{"compound": "amorphous In-Zn oxide (In:Zn = 1:3)", "system": "O atom (bonded to 1 In and 3 Zn at 1.96 to 2.30 Å), defect-free, quenched sample 3", "method": "r2SCAN with semicore states", "remark": "such values missed their lab check; a learned potential made the glass", "quadrupole coupling C_Q of ¹⁷O [MHz]": 1.56}